CCSD(T)//ωB97X-D3(BJ) gives the gas-phase ion-pair formation e⁻ + Ta(NEt)Cl3 → TaCl3⁻ + NEt⁺ (rearranged) + e⁻ (remark: not checked against measurements; a ground state's spin is unsure) a thermochemical threshold energy at 0 K of 11.94 eV.
CCSD(T)//ωB97X-D3(BJ) gives the gas-phase dissociative electron attachment e⁻ + InMe2(iBu) → InMe(iBu) + CH3⁻ (remark: not checked against measurements) a thermochemical threshold energy at 0 K of 2.67 eV.
PBE0-D3(BJ)//ωB97X-D3(BJ) predicts that the gas-phase ion-pair formation e⁻ + W(CO)4(NCMe) → W(CO)3(NCMe)⁻ (rearranged) + CO⁺ + e⁻ (NCMe: acetonitrile) (remark: not checked against measurements) has a thermochemical threshold energy at 0 K of 13.84 eV.
ωB97M-V//ωB97X-D3(BJ) predicts that the gas-phase dissociative ionization e⁻ + HfF(NMe2)2 → HfF(NMe2) + NMe2⁺ (rearranged) + 2 e⁻ (remark: not checked against measurements) has a thermochemical threshold energy at 0 K of 9.48 eV.
PBE0-D3(BJ)//ωB97X-D3(BJ) gives the gas-phase dissociative ionization e⁻ + Cr(CO)4(NCMe) → Cr(CO)4 + MeCN⁺ + 2 e⁻ (NCMe: acetonitrile) (remark: not checked against measurements) a thermochemical threshold energy at 0 K of 13.23 eV.
CCSD(T)//ωB97X-D3(BJ) predicts that the gas-phase ion-pair formation e⁻ + MgCp(vinyl) → MgCp⁺ + C2H3⁻ + e⁻ (remark: not checked against measurements) has a thermochemical threshold energy at 0 K of 9.03 eV.
CCSD(T)//ωB97X-D3(BJ) predicts that the gas-phase dissociative electron attachment e⁻ + AlMe2(NHtBu) → AlMe2⁻ + NHtBu (remark: not checked against measurements) has a thermochemical threshold energy at 0 K of 3.46 eV.
CCSD(T)//ωB97X-D3(BJ) gives the gas-phase ion-pair formation e⁻ + MoCl(NCMe)2 → Mo(NCMe)2⁺ (rearranged) + Cl⁻ + e⁻ (NCMe: acetonitrile) (remark: not checked against measurements; some of this molecule's thresholds have a large triples correction) a thermochemical threshold energy at 0 K of 6.45 eV.